First-principles data

Q: What does PET-OMat-S (machine-learned potential) give for Cd substituting for Zn (8-fold site) in Pd4Zn2SnGe (space group P4/mmm) (1 in 8)?
A: The substitution energy is 0.5 eV.

Q: What does PET-OMat-S (machine-learned potential) give for neutral interstitial H in Hf2Ge (space group P-62m, hexagonal) (germanium-rich, 27 atoms/cell)?
A: The formation energy is -0.4 eV.

Q: What does GGA-PBEsol give for Bi2InO4F (space group C2/m)?
A: The lowest optical phonon at the zone centre (negative if imaginary) is 56.15 cm⁻¹.

Q: What does SevenNet-l3i5 (machine-learned potential) give for Zr5TiTa2N2 (space group I4/mmm, tetragonal) (remark: doubtful: the cell and its end members may not have kept one structure)?
A: The energy of mixing from Ti3TaN and Zr3TaN in the Pm-3m structure is 1.696 meV/atom.

Task: estimate the MGGAC result for a (010) film of Ga2PSb (about 7 Å thick ({11-20} on the underlying hexagonal axes)).
Answer: calculated band gap 0.0 eV

Task: estimate the r²SCAN result for the (101) surface plane of LaNi4Si2 (space group I4/mcm, tetragonal) (film 10.3 angstroms in thickness).
Answer: mean distance to the nearest neighbour 2.344 Å, distance between the film's outermost nuclei 9.617 Å and shortest distance between two atoms 2.249 Å

Task: estimate the HSE result for the (100) surface plane of SrRuNiSi2 (space group I-4m2, tetragonal) (film 6.0 angstroms in thickness).
Answer: density of states within about 0.2 eV of the Fermi level 0.313 states/eV per atom

Q: What does GGA-PBEsol give for CaLaSi2 (space group Cmcm, orthorhombic)?
A: The elastic Debye temperature is 369.1 K.

Task: estimate the HSE result for the (001) surface plane of YNiGe2 (space group Cmcm, orthorhombic) (film 6.2 angstroms in thickness).
Answer: density of states within about 0.2 eV of the Fermi level 0.611 states/eV per atom

Q: What does r²SCAN give for Hf4AuGeN2 (space group P-6m2, hexagonal)?
A: The volume is 15 Å³/atom.

Task: estimate the PBEsol+D3 result for the (001) surface plane of Rb2CdO2 (space group Pbcn, orthorhombic) (film 9.4 angstroms in thickness).
Answer: electron affinity 1.5 eV

Task: estimate the SCAN0 result for CuAg3Cd2Ge2S4Se4 (space group C2, monoclinic).
Answer: calculated band gap 2.0 eV

Task: estimate the PET-MAD-S 1.6 (machine-learned potential) result for a neutral Ag-on-Li antisite in LiIr2AgO6 (space group R3, rhombohedral) (40-site supercell, all Δμ = 0 relative to the elemental phases).
Answer: formation energy 3.7 eV

Task: estimate the HISS result for Fr2MgF4 (space group I4/mmm, tetragonal).
Answer: electron effective mass 0.40 m_e

Q: What does GGA-PBEsol give for the (11-20) surface plane of InAuCuBi (space group P3m1, trigonal) (film 6.5 angstroms in thickness)?
A: The work function is 4.5 eV.

Q: What does PET-OMAD-S (machine-learned potential) give for P incorporated on the Ge sublattice in ordered Sn0.4Ge0.2Si0.4 (space group C2/m, monoclinic) (1 out of 6)?
A: The substitution energy is -0.1 eV.